## Si2CO2 in I-4m2
LDA results
cell volume per atom: 10.3 Å^3/atom